Calculated properties

Crystal	Symmetry	System	Functional	Aluminum-27 nuclear quadrupole coupling eQV_zz/h [MHz]	net unpaired spin inside the atomic Voronoi polyhedron [electrons]
wurtzite AlN	P63mc	Si on Al's site next to a vacancy of N, charge -1, spin 1/2, about Cs symmetry, nucleus: Al with 3 N at 2.00 to 2.01 Å, with the most spin	DD-PBE0 on HSE06 geometries	5.75	0.215
alpha-Al2O3	R-3c	Ca on Al's site next to Hf on Al's site, charge +2, spin 1, about C1 symmetry, nucleus: Al with 6 O at 1.79 to 2.16 Å, 5.86 Å from the atom with the most spin	PBEsol on HSE06 geometries	-7.09	-0.002